DFT results

Formula & Space group & Method & Remark & Result & expt. \\
\hline
Ga$_4$AuPt$_3$Ba$_2$ & P$\bar{4}$m2, no. 115 & DFT (r2SCAN) & - & stiffness coefficient c$_{11}$ 120 GPa; stiffness coefficient c$_{12}$ 65.2 GPa; stiffness coefficient c$_{13}$ 78.3 GPa; stiffness coefficient c$_{33}$ 110 GPa; stiffness coefficient c$_{44}$ 27.6 GPa; stiffness coefficient c$_{66}$ 4.8 GPa & - \\
NbV3Mo & C2/m & DFT (r2SCAN) & metallic, and in good metals electrons carry most of the heat & Pugh's ductility index (B/G) 4.36; speed of longitudinal sound waves 5.33 km s⁻¹; shear wave velocity 2.23 km s⁻¹; v$_m$ 2.52 km s⁻¹; Debye temperature θ$_D$ 306 K; theoretical minimum κ$_L$ 0.91 W m⁻¹ K⁻¹ & - \\
Al$_2$In$_4$Sr$_3$ & C2/m, no. 12 & DFT (r2SCAN) & metallic, and in good metals electrons carry most of the heat & Pugh's ductility index (B/G) 1.43; speed of longitudinal sound waves 3.94 km s⁻¹; shear wave velocity 2.37 km s⁻¹; v$_m$ 2.62 km s⁻¹; Debye temperature θ$_D$ 254 K; theoretical minimum κ$_L$ 0.51 W m⁻¹ K⁻¹ & - \\
Zn$_3$Ta$_4$Y$_2$C$_3$ & C2/c, no. 15 & DFT (r2SCAN) & - & Y 4d contribution to N(E$_F$) in states per eV per Y atom 0.46; Ta 5d contribution to N(E$_F$) in states per eV per Ta atom 0.65; Zn 3d contribution to N(E$_F$) in states per eV per Zn atom 0.016; C 2p contribution to N(E$_F$) in states per eV per C atom 0.12 & - \\
Zn$_3$FeTi$_4$ & P4/mmm, no. 123 & DFT (r2SCAN) & - & Fe-site V$_{zz}$ -0.20 ×10²¹ V/m²; EFG asymmetry parameter η at the Fe site 0.00 & - \\
In$_4$Sr & Cmcm, no. 63 & DFT (r2SCAN) & - & electronic density of states at the Fermi level N(E$_F$) 0.49 per eV per atom & - \\
RuSc$_3$Si$_3$ & C2/m, no. 12 & DFT (r2SCAN) & - & dip position in the reflection spectrum 700 nm; dip reflectivity R$_{dip}$ 42 % & - \\
MoInSrF$_6$ & P$\bar{3}$1c, no. 163 & r2SCAN+U & - & pressure coefficient of the band gap dE_g/dP -371 meV/GPa; calculated ∂E$_g$/∂(ln V) 4.68 eV; logarithmic volume derivative of the magnetic moment 0.01; K 12.6 GPa & - \\
Ga$_2$Pt$_8$Ge & C2/m, no. 12 & DFT (r2SCAN) & - & calculated band gap including spin-orbit coupling 0.00 eV & - \\
NbMn$_3$O$_8$ & Cc, no. 9 & r2SCAN+U & - & nearest-neighbour Mn–O distance 1.85 Å; nearest-neighbour Nb–O distance 1.88 Å & - \\
SnMnMgLaO$_6$ & Pc, no. 7 & r2SCAN+U & - & valence-band hole effective mass at an angle of 4° to the reciprocal axis c* 2.1 m_e; hole mass along the b-axis 5.9 m_e; hole band mass in a direction inclined at 4° to [100] 17 m_e & - \\
beta-TeI & - & r2SCAN shifted to the HSE06 gap + spin-orbit coupling & - & long-wavelength limit of the optical refractive index n$_∞$ 3.49; electronic part of the relative permittivity (ε$_{el}$) 12.2; n at 589 nm 4.60; Δn (long-wavelength limit) 0.575; optical anisotropy Δn (589 nm) 1.467; lowest photon energy with direct absorption coefficient α$_{dir}$ ≥ 1 μm⁻¹ 1.39 eV & TeI (α, P-1): electronic permittivity 12 \\
Zn$_2$Cu$_4$La & I4/mmm, no. 139 & DFT (r2SCAN) & - & magnitude of C$_Q$(Cu) 14.7 MHz; highest ν$_{NQR}$(Cu) 7.72 MHz; Zn-site V$_{zz}$ 0.81 ×10²¹ V/m²; EFG asymmetry parameter η at the Zn site 0.00; magnitude of C$_Q$(Zn) 2.40 MHz; highest ν$_{NQR}$(Zn) 0.720 MHz & - \\
NiPbF$_6$ & R$\bar{3}$, no. 148 & hybrid DFT (HSE06) & - & calculated lowest direct bandgap 3.13 eV; calculated band gap including spin-orbit coupling 3.12 eV & - \\
MnP-type PtGe & Pnma, no. 62 & DFT (r2SCAN) & - & 5d orbital population per Pt atom (occupied states) 8.9; centre of gravity of the occupied Pt 5d states with respect to the Fermi energy -4.37 eV; 4s orbital population per Ge atom (occupied states) 1.5; centre of gravity of the occupied Ge 4s states with respect to the Fermi energy -9.51 eV; 4p orbital population per Ge atom (occupied states) 2.7; centre of gravity of the occupied Ge 4p states with respect to the Fermi energy -4.76 eV & - \\
CuErBaSe$_3$ & Cmcm, no. 63 & r2SCAN+rVV10 & - & DOS-weighted average of E − E$_{VBM}$ over occupied Se 4p states -2.82 eV & - \\
K2PdBrF3 & Amm2 & DFT (r2SCAN) & - & enthalpy of formation -2.12 eV/atom & - \\
CaSiP2 & C2/c & DFT (r2SCAN) & - & convex hull distance ΔE$_{hull}$ 24 meV atom⁻¹; cohesive energy (E$_{coh}$) 4.18 eV/atom; ρ$_{calc}$ 2.53 g/cc & - \\
Ti8Cu3Ag & P4/mmm & DFT (r2SCAN) & - & absorption cross section per unit volume of a small sphere in water from 400 to 700 nm 15 μm²/μm³; absorption cross section per unit volume of a small sphere in water from 700 to 1350 nm 3.9 μm²/μm³ & - \\
Al$_4$AuBa$_3$ & Pmmn, no. 59 & DFT (r2SCAN) & - & stiffness coefficient c$_{11}$ 49.4 GPa; stiffness coefficient c$_{12}$ 20.0 GPa; stiffness coefficient c$_{13}$ 22.9 GPa; stiffness coefficient c$_{22}$ 46.5 GPa; stiffness coefficient c$_{23}$ 14.1 GPa; stiffness coefficient c$_{33}$ 76.6 GPa & - \\
Sn$_2$BF$_7$ & Pnma, no. 62 & hybrid DFT (HSE06) & - & calculated lowest direct bandgap 5.41 eV; calculated band gap including spin-orbit coupling 5.37 eV; calculated direct gap E$_g$,dir with spin-orbit coupling included 5.37 eV & - \\
Mg3InGaO6 & R3m & DFT (r2SCAN) & - & band gap E$_g$ neglecting spin-orbit coupling (r2SCAN) 2.84 eV & - \\
GaAu$_6$Si & P$\bar{1}$, no. 2 & DFT (r2SCAN) & - & nearest-neighbour Au–Si distance 2.43 Å; nearest-neighbour Au–Ga distance 2.57 Å & - \\
Au$_5$Ba$_2$Si$_2$ & P4/mmm, no. 123 & DFT (r2SCAN) & - & dip position in the reflection spectrum 450 nm; dip reflectivity R$_{dip}$ 35 % & - \\
WScN$_3$ & R3c, no. 161 & r2SCAN shifted to the HSE06 gap & - & calculated onset energy in excess of the band gap E$_g$ 0.06 eV; lowest photon energy with direct absorption coefficient α$_{dir}$ ≥ 10 μm⁻¹ 2.68 eV; direct-transition absorption coefficient α(589 nm) 0.00 per μm; photovoltaic efficiency limit of a 0.5 μm film from direct optical transitions 11.8 % & - \\
Bi$_4$InAg$_3$Ba$_2$ & P$\bar{4}$m2, no. 115 & r2SCAN+rVV10 & - & average interband ε₂ between 800 and 2500 nm 15 & - \\
VFeEu$_2$O$_6$ & P2$_1$/c, no. 14 & r2SCAN+U & - & 3d orbital population per V atom (occupied states) 2.9; centre of gravity of the occupied V 3d states with respect to the Fermi energy -4.21 eV; 2p orbital population per O atom (occupied states) 4.9; centre of gravity of the occupied O 2p states with respect to the Fermi energy -4.24 eV & - \\
PdIr$_5$La$_8$ & I$\bar{4}$, no. 82 & DFT (r2SCAN) & - & stiffness coefficient c$_{11}$ 108 GPa; stiffness coefficient c$_{12}$ 46.3 GPa; stiffness coefficient c$_{13}$ 48.4 GPa; stiffness coefficient c$_{33}$ 111 GPa; stiffness coefficient c$_{44}$ 14.1 GPa; stiffness coefficient c$_{66}$ 11.7 GPa & - \\
CeCaN$_2$ & I4$_1$/amd, no. 141 & DFT (r2SCAN) & - & CBM effective mass 16.00 m_e & - \\
Co$_4$NbYB$_4$ & P4/mmm, no. 123 & DFT (r2SCAN) & - & 4d orbital population per Y atom (occupied states) 2.1; centre of gravity of the occupied Y 4d states with respect to the Fermi energy -3.02 eV; 4d orbital population per Nb atom (occupied states) 4.0; centre of gravity of the occupied Nb 4d states with respect to the Fermi energy -3.35 eV; 3d orbital population per Co atom (occupied states) 7.8; centre of gravity of the occupied Co 3d states with respect to the Fermi energy -2.31 eV & - \\
MnAg$_4$Te$_4$ & I$\bar{4}$2m, no. 121 & r2SCAN+rVV10 & metallic, and in good metals electrons carry most of the heat & Pugh's ductility index (B/G) 5.94; speed of longitudinal sound waves 2.91 km s⁻¹; shear wave velocity 1.08 km s⁻¹; v$_m$ 1.23 km s⁻¹; Debye temperature θ$_D$ 120 K; theoretical minimum κ$_L$ 0.30 W m⁻¹ K⁻¹ & - \\
Co2ZrIn & Fm-3m & DFT (r2SCAN) & - & mean atoms-in-molecules (AIM) basin volume for Co 15.5 Å^3; mean atoms-in-molecules (AIM) basin volume for Zr 13.8 Å^3; mean atoms-in-molecules (AIM) basin volume for In 17.8 Å^3 & - \\